DFT results

Task: estimate the HSE06 result for Pb4GeTeS4 in R3m.
Answer: calculated direct gap E_g^dir 0.88 eV, calculated SOC-corrected band gap 0.49 eV and calculated min. direct gap (incl. SOC) 0.49 eV

Q: What does r2SCAN+rVV10 give for ZnH2Cl2 in No. 131?
A: The calculated direct gap E_g^dir is 5.19 eV.

Task: estimate the HSE06 result for Y2Co(SO4)2(TeO3)2 in No. 2.
Answer: calculated direct gap E_g^dir 4.73 eV and calculated SOC-corrected band gap 4.57 eV

Q: What does HSE06 give for Cs2Mg2Te2Se in C2/m?
A: The calculated direct gap E_g^dir is 3.26 eV, the calculated SOC-corrected band gap is 3.12 eV and the calculated min. direct gap (incl. SOC) is 3.12 eV.

Q: What does HSE06 give for Cu2MnTeO6 in No. 146?
A: The calculated direct gap E_g^dir is 0.07 eV.

Task: estimate the HSE06 result for melilite-type Ho2Be2GeO7 (remark: 4f levels left out).
Answer: calculated direct gap E_g^dir 6.33 eV

Q: What does HSE06 give for KOsBr6 in No. 15?
A: The calculated direct gap E_g^dir is 1.63 eV.

Q: What does HSE06 give for LaInO3 in Imma?
A: The calculated direct gap E_g^dir is 4.25 eV and the calculated SOC-corrected band gap is 4.23 eV.

Task: estimate the HSE06 result for KSbCl6 in C2/c.
Answer: calculated direct gap E_g^dir 3.30 eV, calculated SOC-corrected band gap 3.28 eV and calculated min. direct gap (incl. SOC) 3.30 eV

Q: What does GW (G0W0 from r2SCAN) give for Bi3TaO7 in No. 20?
A: The calculated direct gap E_g^dir is 3.67 eV, the Z(VBM) is 0.76, the quasi-particle pole strength at the conduction band bottom is 0.81, the calculated SOC-corrected band gap is 3.23 eV and the calculated min. direct gap (incl. SOC) is 3.27 eV.

Task: estimate the HSE06 result for NaPdZr2F11 in No. 12.
Answer: calculated direct gap E_g^dir 4.46 eV

Task: estimate the r²SCAN result for SrNpIrO6 in No. 163.
Answer: calculated direct gap E_g^dir 0.48 eV